Computed values

trigonal Al₂Co₃Hf (P3̄m1), V(Co) (q = 0) center (next to 4 Al and 4 Hf), 36 atoms per supercell, pure elements as reference by PET-OMat-S (machine-learned potential) => E_f 0.73 eV
trigonal Zn₂BeSe₂Te (P3m1), Zn(Te) (q = 0) center, 24 atoms per supercell, pure elements as reference by r2SCAN => E_f 4.50 eV
orthorhombic Al₃In₄As₄Sb₃ (Imm2), Sb(As) (q = 0) center (site 1 of 4), 28 atoms per supercell, pure elements as reference by PET-MAD-S 1.6+D3(BJ) (machine-learned potential) => E_f 0.54 eV
SnTiZrS₆, Sn(Ti) (q = 0) center in a sheet, 36 atoms per supercell, pure elements as reference by LDA (remark: doubtful: it includes the strain energy of another functional's geometry) => E_f 3.02 eV
Zn4SSeTe2 (R3m), neutral Te vacancy (site 2 of 2), 32-atom cell, from the pure elements by vdW-DF-C09 (remark: doubtful: it includes the strain energy of another functional's geometry) => E_f 3.74 eV
In2Al5P4Sb3 (Cm), neutral P-on-Sb antisite (next to 3 Al and 1 In), 70-atom cell, from the pure elements by LDA (remark: doubtful: it includes the strain energy of another functional's geometry) => E_f -0.50 eV
CsCl-type TiBe, Ti(Be) (q = 0) center, Be-rich limit, 64-atom supercell by r²SCAN+D3(BJ)-ATM => E_f 2.08 eV
monoclinic Ga₂InAsSb₂ (Pm), V(Ga) (q = 0) center (site 1 of 4), 24 atoms per supercell, pure elements as reference by PBEsol+D3(BJ) (remark: doubtful: it includes the strain energy of another functional's geometry) => E_f 1.97 eV